{"formula": "Hf2 S7 Se3 Zr3", "sg": "No. 8", "case": "two-dimensional crystal, 1 layer", "xc": "r2SCAN+rVV10", "electron affinity [eV]": 5.2}
{"formula": "Pd2AgCu3", "sg": "P4/mmm", "case": "(101) surface, 5.7 Å film", "xc": "r²SCAN", "mean distance to the nearest neighbour [Å]": 2.560, "distance between the film's outermost nuclei [Å]": 4.341, "shortest distance between two atoms [Å]": 2.488}
{"formula": "CaFeO3", "sg": "Pnma", "case": "neutral O vacancy (4-fold site), 40-atom cell", "xc": "HSE06", "remark": "doubtful: the cells may differ in a second way, such as a distortion that only some of them made, so their differences needn't come from the stated change", "density of states within about 0.4 eV of the Fermi level [states/eV per atom]": 0.060}
{"formula": "Bi1 Ca2 O6 Sc1", "sg": "No. 14", "case": "(010) slab, 5.8 Å film", "xc": "HSE06", "electron affinity [eV]": 3.6}